crystal	space group	case	functional	remark	result
TiSi (titanium monosilicide)	Cmmm, orthorhombic	(0 1 0) facet, 8.2 Å film	GGA-PBE	-	DOS within ~0.2 eV of E_F 0.847 states/eV per atom
WMo	-	(001)-cut slab, about 9 Å thick ({110} on the underlying cubic axes)	GGA-PBEsol	-	DOS within ~0.2 eV of E_F 0.835 states/eV per atom
RuIr2NiAl4	R-3m, rhombohedral	-	GGA-PBEsol	-	DOS within ~0.2 eV of E_F 0.459 states/eV per atom
Co3Cu2	Immm	(001) surface, 19.0 Å film	GGA-PBE	-	DOS within ~0.2 eV of E_F 1.039 states/eV per atom; degree of spin polarisation around E_F -68.32 %; largest local magnetic moment (spin contribution) 1.670 Bohr magnetons
CuSn4	Ccce	-	r²SCAN	-	DOS within ~0.2 eV of E_F 0.390 states/eV per atom
hcp technetium	P63/mmc, hexagonal	-	r2SCAN+rVV10	-	DOS within ~0.2 eV of E_F 0.963 states/eV per atom; mean magnitude of the group velocity on the Fermi surface 5.524 10⁵ m/s
MoCo	P4/mmm, tetragonal	(1 0 1) facet, 17.0 Å film	GGA-PBE	-	DOS within ~0.2 eV of E_F 0.866 states/eV per atom
α-hafnium	-	(0001) facet, 12.6 Å film	WC	-	DOS within ~0.2 eV of E_F 1.140 states/eV per atom
3R-NbSe2	R3m	sheet, 2 layers	LDA	-	DOS within ~0.2 eV of E_F 0.893 states/eV per atom
Pt3Se4Te2	C2/m	-	GGA-PBE	-	DOS within ~0.2 eV of E_F 0.286 states/eV per atom
HfTe2 (hafnium ditelluride)	P-3m1, trigonal	2D form, 3 layers	r²SCAN	-	DOS within ~0.2 eV of E_F 0.215 states/eV per atom
orthorhombic platinum monogermanide	-	(1 0 0) facet, 8.6 Å film	GGA-PBE	doubtful	DOS within ~0.2 eV of E_F 0.416 states/eV per atom
Al (aluminum)	-	(0001)-cut slab, about 12 Å thick, with Ni for the outermost Al	GGA-PBEsol	-	DOS within ~0.2 eV of E_F 0.612 states/eV per atom
VSe2 (vanadium diselenide)	P-3m1, trigonal	-	PBE+D3(BJ)	not the ground state	DOS within ~0.2 eV of E_F 0.687 states/eV per atom; mean magnitude of the group velocity on the Fermi surface 3.269 10⁵ m/s; degree of spin polarisation around E_F -0.12 %; largest local magnetic moment (spin contribution) 0.401 Bohr magnetons
TiNbO4	Cmmm, orthorhombic	(0 1 0) facet, 13.6 Å film	r²SCAN	-	DOS within ~0.2 eV of E_F 0.559 states/eV per atom
CoNiSi2	Pmc21, orthorhombic	(0 1 0) facet, 11.6 Å film	GGA-PBEsol	-	DOS within ~0.2 eV of E_F 0.504 states/eV per atom